α-In2Se3-structured Al2Te3 bilayer, back to back with the fourfold sides outermost, AbBcA BaCcB → AbBcA CbAaC sliding, stacking written from the bottom layer up, anion sites capitalized by r2SCAN+rVV10 (remark: not checked against measurements) -> 2D stiffness coefficient C11 of a single layer 85.0 N/m, 2D stiffness coefficient C12 of a single layer 28.7 N/m
amorphous InGaZnO_x (In/Ga/Zn molar ratio 3/2/1), O atom (bonded to 2 Ga and 1 Zn; 3.85 Å from the defect) at an O vacancy with one H 2.9 Å away (charge -1; as H on metal; the missing O was bonded to 1 In, 1 Ga and 2 Zn; the metals nearest to the vacant site are Ga at 1.7 Å, In at 1.9 Å, Zn at 2.2 Å, Zn at 2.3 Å and In at 3.6 Å) by LAK on r2SCAN geometries (remark: such values missed their lab check; a learned potential made the glass; it may ionize in a larger cell; metals trap two of the electrons, and in HSE06 such forms are almost never as stable as charge +1) -> electric quadrupole coupling constant C_Q of the O-17 nucleus 5.40 MHz
bond scission of adsorbed PF3 that gives PF2* and F* on platinum (111) by rev-vdW-DF2 (remark: not checked against measurements) -> ΔE_r (each adsorbed species calculated separately) 0.99 eV
amorphous In-Ga-Zn oxide (In:Ga:Zn = 2:1:2), O atom (bonded to 1 In, 1 Ga and 2 Zn; 3.78 Å from the defect) at an O vacancy with one H 2.2 Å away (charge -1; as H on metal; the missing O was bonded to 2 In and 1 Zn; the metals nearest to the vacant site are Zn at 1.7 Å, In at 2.0 Å, In at 2.4 Å, Zn at 2.9 Å and Ga at 3.5 Å) by LAK on r2SCAN geometries (remark: such values missed their lab check; a learned potential made the glass; metals trap two of the electrons, and in HSE06 such forms are almost never as stable as charge +1) -> electric quadrupole coupling constant C_Q of the O-17 nucleus -3.02 MHz
Zn+W co-substituted rocksalt GaN (cation-site fractions: 6.25% Zn, 2.08% W), σ = 0, single SQS configuration, Ga44Zn3WN48 by r2SCAN+rVV10 -> unit-cell volume per cation site 18.84 Å^3
2H-molybdenum(IV) sulfide, Ta_Mo-H_i pair, 2H polytype, experimental lattice constants, charge state 0 by r2SCAN meta-GGA -> mean Bader charge on 4 S atoms at 2.3 Å from the defect centre -0.68 e, mean Bader charge on 2 Mo atoms at 2.4 Å from the defect centre 1.31 e, q_Bader(S) at 3.2 Å from the defect centre (mean of 2 atoms, lower-valued of 2 distinct sets there) -0.71 e, 2-atom average QTAIM charge for the higher-valued of 2 kinds of S site 3.2 Å from the defect centre -0.59 e, mean Bader charge on 2 Mo atoms at 3.3 Å from the defect centre 1.23 e, mean Bader charge on 2 Mo atoms at 4.0 Å from the defect centre 1.22 e
4H-carborundum [P63mc], Ru_Si, polytype: 4H, site: Si (hexagonal), charge: +1, unpaired electrons: 1, defect conc.: 1E20/cm³, free-carrier scattering: not included by r2SCAN + T-matrix and Boltzmann transport (remark: this method missed its lab check on dopants that give free carriers; the defect's scattering is probably a little low; leaves out scattering by the defect's spin or reorientation; rough, as its electronic state depends on the k-points; sensitive to a small gap between the defect's levels) -> 300 K lattice thermal conductivity k_⊥c 173 W/(m K), lattice contribution to the thermal conductivity in the c direction at 300 K 151 W/(m K)
gaseous c-C4H6F2, name: 1,1-difluorocyclobutane by binary-encounter-Bethe (BEB) theory on G0W0 levels//ωB97X-D3(BJ) (remark: not checked against measurements) -> electron-impact ionisation rate coefficient for Maxwellian electrons at kT = 2 eV 9.4e-17 m³/s, electron-impact ionisation rate coefficient for Maxwellian electrons at kT = 3 eV 1.1e-15 m³/s, electron-impact ionisation rate coefficient for Maxwellian electrons at kT = 5 eV 9.6e-15 m³/s, electron-impact ionisation rate coefficient for Maxwellian electrons at kT = 10 eV 6.3e-14 m³/s
free-standing (110) slab of tetragonal (P42/nmc) Hf0.5Zr0.5O2 with 6 cation layers, orientation given in the axes of a 3.6 × 3.6 × 5.2 Å cell, Hf planes alternating with Zr planes, 1 H2O per surface, in-plane cell area 26 Å² by HSE06 on r2SCAN+rVV10 geometries (remark: the same calculation in r2SCAN+rVV10 missed its lab check; the bare film is only metastable; it may have no barrier to the lower form; only metastable) -> mean H2O uptake energy per molecule, relative to the adsorbate-free film (negative if downhill) -1.741 eV
the reaction CH* + O* → OH* + C* on Ir(100) by rev-vdW-DF2 (remark: not checked against measurements) -> ΔE_r (each adsorbed species calculated separately) 0.07 eV
gaseous Ni(PH3)⁻, doublet, in loosely held pieces, anion of: (phosphine)nickel by ωB97X-D3(BJ) -> zero-point energy 0.663 eV, lowest harmonic vibrational wavenumber 46 cm^-1, highest harmonic vibrational frequency 2438 cm^-1
β-Si3N4(0001) functionalized with NH2 at 6.0/nm² and NH at 6.0/nm², band of the antisymmetric Si-N stretch of N bonded to Hf and two Si (one mode per cell) at the reacting site before the step N-H* + N-HfCl3* → (N)2HfCl2* + HCl (earlier: HfCl4 binds at N-H and loses Cl as HCl), in-plane cell area of 1.5 nm² by DFT (PBEsol) (remark: not checked against measurements) -> IR band intensity per simulation cell (electric field along the surface normal) 53 km/mol